At the HSE03 level, GeSiO4 (Cmmm) shows a calculated minimum direct band gap of 4.383 eV.